First-principles data

monoclinic Ag3Zn3Al2 (space group C2/m) was studied in r2SCAN meta-GGA, where its density of states at the Fermi level equals 0.23 per eV per atom.
Within r2SCAN+U, triclinic Fe3TiO6 (space group P1) is found to have a per-atom electron population of the occupied Fe(3d) states of 5.8, an occupied Fe 3d band centre relative to the VBM of -5.86 eV, a per-atom electron population of the occupied Ti(3d) states of 1.9, an occupied Ti 3d band centre relative to the VBM of -4.96 eV, a per-atom electron population of the occupied O(2p) states of 5.1 and an occupied O 2p band centre relative to the VBM of -4.34 eV.
monoclinic Sr2CaBiO6 (space group P2_1/c) was studied in r2SCAN meta-GGA, where its electric field gradient V_zz at Sr equals -4.10 ×10²¹ V/m², its EFG asymmetry parameter η at the Sr site equals 0.47, its magnitude of e²qQ/h at the Sr site equals 30.3 MHz, its highest pure quadrupole resonance frequency of strontium equals 4.95 MHz, its electric field gradient V_zz at Ca equals -1.14 ×10²¹ V/m² and its EFG asymmetry parameter η at the Ca site equals 0.53.
Within r2SCAN+rVV10, cubic Fr2AgInI6 (space group Fm-3m) is found to have a calculated energy gap of 0.00 eV.
Within r2SCAN meta-GGA, Zr3AlS (space group Cmcm) is found to have a shear elastic modulus of 55.8 GPa, an E-modulus of 145 GPa, a Poisson ratio (ν) of 0.30, a mass density of 5.48 g cm⁻³, a bulk modulus −V(∂P/∂V) of 122 GPa and a universal anisotropy of 2.5.
monoclinic AgMgZnF6 (space group C2/c) was studied in r2SCAN shifted to the HSE06 gap, where its RI at 589 nm (vibration direction 33° from a) equals 1.70, its refractive index n along [010] at λ = 589 nm equals 1.70 and its principal refractive index at 589 nm (axis inclined 34° to c) equals 1.80.
Within r2SCAN meta-GGA, Sc5NiIn4 (space group P4/mmm) is found to have a Bader volume averaged over Sc sites of 13.1 Å^3, a Bader volume averaged over Ni sites of 22.1 Å^3 and a Bader volume averaged over In sites of 30.5 Å^3.
Within r2SCAN meta-GGA, HfTa2N4 (space group Cmcm) is found to have a mass density of 12.8 g cm⁻³.
Within r2SCAN meta-GGA, triclinic PdAuF5 (space group P-1) is found to have an average net Bader charge per Pd atom of 1.42 e, an average net Bader charge per Au atom of 1.52 e and an average net Bader charge per F atom of -0.59 e.
tetragonal CaNiZnSi2 (space group I-4m2) was studied in r2SCAN meta-GGA, where its electric field gradient V_zz at Si equals 0.85 ×10²¹ V/m² and its EFG asymmetry parameter η at the Si site equals 0.98.
Within r2SCAN+U shifted to the HSE06 gap, trigonal CeVSbO6 (space group P-31c) is found to have a static refractive index n(0) of 2.50, an ε_∞ of 6.24, a n at 589 nm of 2.32, a long-wavelength birefringence of 0.093, an optical anisotropy Δn (589 nm) of 0.053 and a photon energy at which the direct absorption coefficient reaches 1 μm⁻¹ of 1.45 eV.
Sr2Ni3Ge5 (space group Ibam) was studied in r2SCAN meta-GGA, where its per-atom electron population of the occupied Ni(3d) states equals 8.9, its centroid of the occupied Ni 3d PDOS (E_F = 0) equals -1.98 eV, its per-atom electron population of the occupied Ge(4s) states equals 1.5, its centroid of the occupied Ge 4s PDOS (E_F = 0) equals -8.63 eV, its per-atom electron population of the occupied Ge(4p) states equals 3.1 and its centroid of the occupied Ge 4p PDOS (E_F = 0) equals -3.17 eV.
Within r2SCAN shifted to the HSE06 gap, layered perovskite Li2La2Ti3O10 is found to have an index of refraction at 589 nm for light polarized perpendicular to the c-axis of 2.22 and a n (E ∥ c, λ = 589 nm) of 2.24.
orthorhombic ScCuP2 (space group Fmm2) was studied in r2SCAN meta-GGA, where its partial DOS of Sc 3d states at E_F per eV and Sc atom equals 0.17, its partial DOS of Cu 3d states at E_F per eV and Cu atom equals 0.068 and its partial DOS of P 3p states at E_F per eV and P atom equals 0.15.
Within r2SCAN+rVV10, orthorhombic FrRb2As (space group Cmcm) is found to have a Bader volume averaged over Fr sites of 58.1 Å^3, a Bader volume averaged over Rb sites of 35.6 Å^3 and a Bader volume averaged over As sites of 61.3 Å^3.
Within r2SCAN meta-GGA, YTaRu2 (space group P4/mmm) is found to have a R at λ = 450 nm of 52 %, a R at λ = 550 nm of 52 %, a R at λ = 633 nm of 52 % and a R at λ = 650 nm of 53 %.